Within RPBE//rev-vdW-DF2, CH₂OH* → HCHO* + H* on the Si-terminated CoSi₂(111) surface (remark: not checked against measurements) is found to have a reaction energy relative to isolated adsorbed species, without coadsorbate interactions of -0.15 eV.